When AuO2 in I41/amd is calculated with PBE, the DOS near EF (about ±0.2 eV) is 0.373 states/eV per atom.